Calculated properties

M05-2X gives Sb2Te3 (P-3m1) a calculated E_g^dir of 2.613 eV.

DFT-PBEsol predicts that Al₂Te₃ (I4₁md, No. 109) has a calculated E_g^dir of 1.825 eV. Measurements on Al2Te3 (hexagonal, P63mc) find a band gap of 2.3 eV.

DFT-r2SCAN predicts that PbMgSSe (R3m) (at 4 GPa) has a calculated E_g^dir of 1.295 eV.

DFT-HSE06 predicts that Ti₂PtNiSi₂ (R3m, No. 160) (-1.2% uniaxial strain along [11-20]) has a calculated E_g^dir of 1.750 eV and a median ħω of optical transitions of 3.499 eV.